Formula; Symmetry; Method; Remark; top zone-centre optical mode [cm-1]
NiMn2TiO6; R3; PET-OMat-S (machine-learned potential); without LO-TO splitting; 646
orthorhombic Mg3HgSe2Te2; #38; PET-OMat-S (machine-learned potential); without LO-TO splitting; 281
hexagonal BaFe2Si; #194; MACE-MPA-0 (machine-learned potential); without LO-TO splitting; 335
triclinic C18H12AgS12; #2; rVV10; without LO-TO splitting; 3016
cubic K3MoTe4; #217; MACE-MPA-0 (machine-learned potential); without LO-TO splitting; 233
LaGeBi2; P4/mmm; DFT (PBEsol); without LO-TO splitting; 131
monoclinic IrSnSe4; #10; rVV10; without LO-TO splitting; 203
AuCoS2; R-3m; MACE-MPA-0 (machine-learned potential); without LO-TO splitting; 366